Compound & Symmetry & System & Method & Remark & Formation energy with Fermi level in mid gap [eV] \\
\hline
orthorhombic CaZrO$_{3}$ & - & substitutional F impurity at the O site, site 8d at 0.2 0.56 0.7, in the growth that favours it most & r²SCAN with HSE06 band edges & further charges may be stable & -1.13 \\
Ca(OH)Cl & #186 & substitutional S impurity at the Cl site, in the growth that favours it most & r²SCAN with HSE06 band edges & further charges may be stable & 1.12 \\
Sr$_{2}$MgAs$_{2}$ & #36 & substitutional La impurity at the Sr site, site 4a at 0 0.04 0, in the growth that favours it most & r²SCAN+rVV10 with HSE06 band edges & further charges may be stable & 0.08 \\
NbSe$_{2}$Cl$_{2}$ & #2 & substitutional O impurity at the Cl site, site 2i at 0.16 0.99 0.78, in the growth that favours it most & r²SCAN+rVV10 with HSE06 band edges & - & 1.42 \\
2H-WSe2 & P63/mmc & interstitial Ti, in the growth that favours it most & r²SCAN+rVV10 with HSE06 band edges & further charges may be stable & 3.99 \\
PX-phase PbTiO$_{3}$ & - & substitutional Tl impurity at the Pb site, in the growth that favours it most & r²SCAN with HSE06 band edges & - & 0.28 \\
alpha-BeI$_{2}$ & - & substitutional Se impurity at the I site, in equilibrium with the phases into which the crystal would decompose & r²SCAN+rVV10 with HSE06 band edges & - & 1.41 \\
HoCuS$_{2}$ & #62 & substitutional P impurity at the S site, site 4c at 0.46 0.25 0.75, in the growth that favours it most & r²SCAN with HSE06 band edges & - & 1.02 \\